{"compound": "intermetallic MgNi2In", "system": "(10-10) slab, thickness: approx. 11 Å, indexing: ordered cell, substitution: Al for outermost In", "method": "LDA", "density of states within about 0.2 eV of the Fermi energy [states/eV per atom]": 0.720}
{"compound": "La2PdSi3", "space_group": "P6/mmm", "system": "neutral Pd vacancy, 24-atom cell, from the pure elements", "method": "r2SCAN", "E_f [eV]": 2.37}
{"compound": "uranium rhenium silicide U4Re7Si6", "space_group": "Im-3m", "system": "neutral interstitial Si (Si(i)), 34-atom host supercell", "method": "r2SCAN", "density of states within about 0.4 eV of the Fermi energy [states/eV per atom]": 0.812}
{"compound": "LaVO4", "space_group": "P21/c", "system": "Lu substituting for V, 1 in 4", "method": "r²SCAN+rVV10", "net spin magnetisation per cell [μB]": 2, "highest spin moment of any atom [μB]": 0.891}